Within r2SCAN meta-GGA, Er4Fe2NiCuC4 (P42/mmc) (remark: 4f moments left out) is found to have a largest atomic moment of 1.86 μB, a magnetisation of 0.00 T, a size of the spin polarisation at Fermi level of 0.00 % and a lead of parallel spins over the best other order of -34 meV per magnetic atom.

Within r2SCAN meta-GGA, Ir1 Si4 Zr4(20-1) (C2/m) is found to have a work function of 4.00 eV.

Within r²SCAN+rVV10, Mg3 S9 Sb4 (C2/m) is found to have a density of 4.02 g/cm³, an energy above competing phases of 39 meV/atom and a cohesive energy of 3.57 eV/atom.

Within r2SCAN meta-GGA, Hg15 Ni13 O28 (P-3) is found to have a magnetic moment of 0.00 μB per atom.

Cd1 Mg3 Te4(110) (P-43m) was studied in r²SCAN+rVV10, where its surface energy equals 0.45 J/m².

Within r2SCAN meta-GGA, Cr3 O10 Sr4 (I4/mmm) is found to have a computed band gap of 0.00 eV.

Within HSE06 hybrid DFT, Ru3 Si1 (P4/mmm) is found to have a computed band gap of 0.00 eV.

Within r2SCAN meta-GGA, ZrSn2 (Cmcm) is found to have a density of 7.87 g/cm³, a cohesive energy of 4.49 eV/atom and a states at Fermi level of 0.279 per eV per atom.

Cu3 S1 Se3 Ta1 (R3m) was studied in r2SCAN meta-GGA, where its bulk modulus equals 39 GPa.

Within r²SCAN+U, Ba1 O6 U2 (Pbcn) is found to have a density of 7.78 g/cm³ and an energy above competing phases of 56 meV/atom.

Within r2SCAN meta-GGA, BaRu2O5 (R3m) is found to have a density of 7.24 g/cm³, an energy above competing phases of 57 meV/atom, a cohesive energy of 5.27 eV/atom and a states at Fermi level of 0.28 per eV per atom.

Within r2SCAN meta-GGA, Co1 Fe7 Ta3 Zr1 (P3m1) is found to have a volume of 13.8 Å³ per atom.

Al4 Cr1 Ti2 Zn1 (P4/mmm) was studied in DFT (PBEsol), where its formation energy equals -0.30 eV per atom.

Within r2SCAN meta-GGA, TiMoMn2 (Fm-3m) is found to have a formation energy of -0.03 eV per atom.

Within r2SCAN meta-GGA, gadolinium pyrosilicate (Gd2Si2O7) (P21/c) (remark: the magnetic order is undecided) is found to have a magnetic moment of 0.00 μB per atom.

Within r2SCAN meta-GGA, In5 Ni1 V2 (P4/mbm) is found to have a shear modulus of 52 GPa and a Young's modulus of 131 GPa.

Within r2SCAN meta-GGA, Cu2IrO5 (C2/c) is found to have a largest atomic moment of 0.80 μB, a magnetisation of 0.00 T, a size of the spin polarisation at Fermi level of 0.00 % and a lead of parallel spins over the best other order of -55 meV per magnetic atom.

K1 O6 U2 (P4mm) was studied in r²SCAN+U, where its magnetic moment equals 0.00 μB per atom.

Au2 Ba1 S4 Si1 (I222) was studied in r2SCAN meta-GGA, where its formation energy equals -1.00 eV per atom.

Within r2SCAN meta-GGA, B8 N3 Zr7 (P-3m1) (substrate: GaN(0001)) is found to have a strain at the best simple match to GaN(0001) of 0.1 %, a strain at the best match to GaN(0001) that keeps its symmetry of 0.1 %, a strain at the best simple match to GaN(0001) that keeps its symmetry of 0.1 % and a smallest cell that fits GaN(0001) within 2% of 9 Å².

Cu1 Ge12 P3 Si16 (P1) was studied in derived from DFT (r²SCAN), where its band gap of the r2SCAN run from which G0W0 starts equals 0.25 eV.

Within r2SCAN meta-GGA, Be1 N4 W2 (R3m) is found to have a shear modulus of 184 GPa and a Young's modulus of 463 GPa.

Within r2SCAN meta-GGA, Pd13 Se2 (P-1) is found to have a shear modulus of 25 GPa and a Young's modulus of 70 GPa.

HgCdO2 (Pnnm) was studied in HSE06 hybrid DFT, where its computed band gap equals 2.40 eV.